Simulation summary

Formula, Space group, Case, Theory, Maximum directional lattice thermal conductivity at 300 K from the Boltzmann transport equation with r2SCAN [W/m·K], "Isotope-pure κph at T = 300 K, averaged over directions (BTE, r2SCAN) [W/m·K]", Proportion of heat-carrying phonon scattering due to four-phonon interactions in an r2SCAN BTE calculation at 300 K [%], "Phonon mean free path at which the normalized cumulative κL reaches 0.5 (BTE with r2SCAN, T = 300 K) [nm]", aa component of the lattice thermal conductivity tensor at 300 K (BTE with r2SCAN force constants) [W/m·K], Phonon thermal conductivity along b at 300 K from r²SCAN Boltzmann transport calculations [W/m·K]
Cu3TiTe3I, R3m, temperature: 300, r2SCAN+rVV10, 3.72, 3.30, 10.3, 58.7, 3.03, 3.03